Computed values

r2SCAN+rVV10 predicts that VC10O6N3H8 [C2, monoclinic] has an average Bader volume per V atom of 7.4 Å^3, an average Bader volume per C atom of 8.5 Å^3, an average Bader volume per O atom of 17.0 Å^3, an average Bader volume per N atom of 12.5 Å^3 and an average Bader volume per H atom of 4.7 Å^3.
r²SCAN predicts that Li2CePN [I4/mcm] has an average Bader volume per Li atom of 3.5 Å^3, an average Bader volume per Ce atom of 18.6 Å^3, an average Bader volume per P atom of 33.5 Å^3 and an average Bader volume per N atom of 18.8 Å^3.
r²SCAN gives TmCuAl [P-62m] an average Bader volume per Tm atom of 16.0 Å^3, an average Bader volume per Cu atom of 23.1 Å^3 and an average Bader volume per Al atom of 15.5 Å^3.
r2SCAN+U gives CuMn2O6 [P-31m] an average Bader volume per Cu atom of 8.2 Å^3, an average Bader volume per Mn atom of 6.4 Å^3 and an average Bader volume per O atom of 10.6 Å^3.
r2SCAN+rVV10 gives CuAlAt4 [I-4, tetragonal] an average Bader volume per Cu atom of 18.1 Å^3, an average Bader volume per Al atom of 8.6 Å^3 and an average Bader volume per At atom of 51.0 Å^3.
r²SCAN gives Pb3P4O13 [P-1, triclinic] an average Bader volume per Pb atom of 21.5 Å^3, an average Bader volume per P atom of 2.8 Å^3 and an average Bader volume per O atom of 15.5 Å^3.
r²SCAN gives Y3Rh2Ir7 [R-3m, rhombohedral] an average Bader volume per Y atom of 14.1 Å^3, an average Bader volume per Rh atom of 15.9 Å^3 and an average Bader volume per Ir atom of 19.2 Å^3.
r2SCAN+rVV10 predicts that Na3InSb2 [P21/c, monoclinic] has an average Bader volume per Na atom of 10.8 Å^3, an average Bader volume per In atom of 27.5 Å^3 and an average Bader volume per Sb atom of 54.2 Å^3.